First-principles data

dissociative electron attachment to gas-phase SiH₃(NiPr₂) yielding SiH₂(NiPr₂)⁻ + H / ωB97M-V//ωB97X-D3(BJ) (remark: not checked against measurements) / thermochemical threshold energy at 0 K 2.63 eV